Q: What does GGA-PBEsol give for InO [I4/mmm]?
A: The calculated direct band gap is 0.532 eV.